Simulation summary

crystal  functional  remark  electron barrier [eV]  hole barrier [eV]
FeNi3(100)/CaO(100) stack  r2SCAN+rVV10 with HSE06 band edges  this method failed a lab check: a barrier's change between two metals on one substrate  1.65  3.66
Ag3Sn(001)/MgO(100) stack  r2SCAN+rVV10 with HSE06 band edges  this method failed a lab check: a barrier's change between two metals on one substrate  3.49  3.20
Gd2BiO2(101)/orthorhombic BiVO4(010) stack  r2SCAN+rVV10 with HSE06 band edges  this method failed a lab check: a barrier's change between two metals on one substrate; 4f levels left out  0.243  3.31
ZrS(001)/cubic ZnS(100) stack  r2SCAN+rVV10 with HSE06 band edges  this method failed a lab check: a barrier's change between two metals on one substrate  1.30  2.10
Ag(110)/GaF3(10-14) stack  r2SCAN+rVV10 with HSE06 band edges  this method failed a lab check: a barrier's change between two metals on one substrate  0.250  7.51
TiN on ZnS(001)  r2SCAN with HSE06 band edges  this method failed a lab check: a barrier's change between two contacts on one III–V crystal; this method failed a lab check: a barrier's change between two nitrides or other such compounds on Si or Ge  1.32  2.04
1L-α-In2Se3 (tetrahedral In down) on a NbSe2 electrode  r2SCAN+rVV10 with HSE06 band edges  this method failed a lab check: a barrier's change between two contacts, against spectra  1.31  0.226
Y5Si3(10-10)/SrS(100) stack  r2SCAN+rVV10 with HSE06 band edges  this method failed a lab check: a barrier's change between two metals on one substrate  0.821  2.60
Pt(111)/Cs2ZrCl6(111) stack  r2SCAN+rVV10 with HSE06 band edges  this method failed a lab check: a barrier's change between two metals on one substrate  1.98  2.95
Fe(110)/Na2Te(110) stack  r2SCAN+rVV10 with HSE06 band edges  this method failed a lab check: a barrier's change between two metals on one substrate  0.381  2.34
FeAl3Si2(001)/K2Te(110) stack  r2SCAN+rVV10 with HSE06 band edges  this method failed a lab check: a barrier's change between two metals on one substrate  0.977  1.80
ScSi(001)/LiF(100) stack  r2SCAN+rVV10 with HSE06 band edges  this method failed a lab check: a barrier's change between two metals on one substrate  4.71  7.14